{"formula": "a free-standing (-111) film of 6 cation layers cut from monoclinic (P21/c) ZrO2", "case": "bare, doped with 1 Ta for Zr and 1 N for O per 44 Å² cell, dopants in the second cation layer", "xc": "r2SCAN+rVV10", "remark": "this method missed its lab check", "segregation energy from the film's middle (negative if favorable) [eV per Ta]": -0.205}